{"formula": "a-InGaZnO4", "case": "In atom (bonded to 4 O; to 5 O without the defect; 3.09 Å from the defect) at an O vacancy holding one H (charge -1; as H on metal; the missing O was bonded to 1 In, 1 Ga and 2 Zn; nearest metals Ga at 1.7 Å, Zn at 2.0 Å, Zn at 2.4 Å, In at 3.1 Å and Ga at 3.2 Å)", "xc": "LAK on r2SCAN geometries", "remark": "such values missed their lab check, which had only other elements; a learned potential made the glass; it may ionize in a larger cell; metals trap two of the electrons, and in HSE06 such forms are almost never as stable as charge +1", "¹¹⁵In nuclear quadrupole coupling constant (C_Q) [MHz]": -198}